Computed values

We ran r²SCAN on SnPt4Ca2Si3 [P-4m2] and found that its unscreened free-electron (Drude) plasma energy is 4.76 eV, its smallest principal value of unscreened ħω_p is 2.25 eV, its energy of the lowest plasmon mode is 16.47 eV, its plasmonic quality factor −ε1/ε2 at 633 nm is 0.64, its αs (opaque sample) is 35 % and its VLT (10 nm film) is 35 %.